Calculated properties

- O2_ads → 2 O_ads on Ir(111) (preadsorbed acac, 3.1 nm⁻²), 1.61 nm² cell, acac: acetylacetonate: harmonic transition-state theory on r²SCAN+rVV10//rev-vdW-DF2 (remark: the same calculation in rev-vdW-DF2 missed its lab check on clean surfaces' barriers; the layer rearranges into a lower form than its reference; an adsorbed state may be short-lived; the layer has a lower arrangement that the search missed; the barrier may be far too high, as the path may not begin at the reactant's lowest pose; counts from the reactant's rearranged layer; the top may be too high, as its layer is in a higher form than the reactant's; the search may have missed a lower arrangement of the layer) log10(kf/s⁻¹) at 200 °C 9.5, log10(kf/s⁻¹) at 300 °C 10.2, log10(kf/s⁻¹) at 400 °C 10.6
- Cl abstraction from adsorbed SiCl2OC(CH3)(CHC(CH3)(O)), giving SiClOC(CH3)(CHC(CH3)(O))* + Cl*, on Co/Si-terminated CoSi(100): harmonic transition-state theory on r²SCAN+rVV10//rev-vdW-DF2 (remark: the same calculation in rev-vdW-DF2 missed its lab check on barriers; the slab's lower magnetic state isn't used) log10(kf/s⁻¹) at 200 °C 8.8, log10(kf/s⁻¹) at 300 °C 9.5, log10(kf/s⁻¹) at 400 °C 10.0, log10 of the backward rate constant in site⁻¹ s⁻¹ at 300 °C and unit coverages 11.1
- N2H4 + Cl → NH2NH + HCl reaction with all species adsorbed on N/Ti-terminated TiN(100): harmonic transition-state theory on r²SCAN+rVV10//rev-vdW-DF2 (remark: the same calculation in rev-vdW-DF2 missed its lab check on barriers; freeing the products takes more than this barrier; only an estimate, as no saddle converged; a reactant or product has no intact minimum) log10 of the forward rate constant in site⁻¹ s⁻¹ at 200 °C and unit coverages -2.2, log10 of the forward rate constant in site⁻¹ s⁻¹ at 300 °C and unit coverages 0.7, log10 of the forward rate constant in site⁻¹ s⁻¹ at 400 °C and unit coverages 2.8
- SiF2I_ads → SiFI_ads + F_ads on silicon-terminated TaSi2(10-12): harmonic transition-state theory on rev-vdW-DF2 (remark: this method missed its lab check on barriers) log10(kf/s⁻¹) at 200 °C 6.7, log10(kf/s⁻¹) at 300 °C 7.7, log10(kf/s⁻¹) at 400 °C 8.4, log10 of the backward rate constant in site⁻¹ s⁻¹ at 300 °C and unit coverages 11.6